Computed values

formula; space group; method; net magnetization [Bohr magnetons per atom]
Bi2F36Hg5Si4; P-3m1, No. 164; HSE06+D3; 0.0